First-principles data

formula & symmetry & system & theory & remark & formation enthalpy [eV] \\
\hline
Sc6InAlN8 & P-42m & neutral Sc vacancy (site 3 of 3), 32-atom cell, from the pure elements & vdW-DF-cx & doubtful: it includes the strain energy of another functional's geometry & 10.74 \\
B3GaN2P2 & Cm & neutral boron antisite on the gallium site (3-fold site), 32-atom cell, from the pure elements & rev-vdW-DF2 & doubtful: it includes the strain energy of another functional's geometry & -0.36 \\
As2SeTe2 & - & neutral arsenic-site vacancy in a sheet, 60-atom cell, from the pure elements & DFT (r2SCAN) & doubtful: the cells may differ in a second way, such as a distortion that only some of them made, so their differences needn't come from the stated change & 1.57 \\
IrNb4Pd3Si4 & Pm & neutral palladium antisite on the niobium site (site 2 of 4), 24-atom cell, from the pure elements & DFT (r2SCAN) & - & 0.98 \\